According to DFT-PBEsol, the LiMgAs (100) surface (space group P4/nmm) (11.8 Å film) has a work function of 3.68 eV.